aluminum (Fm-3m), uniaxial tension along [100] superimposed on a constant hydrostatic pressure of 8 GPa, other stress components relaxed, stress and strain relative to the hydrostatic state | r2SCAN | length of the most stretched Al–Al bond at 12.5% tensile strain: 2.893 Å | length of the most stretched Al–Al bond at 15% tensile strain: 2.925 Å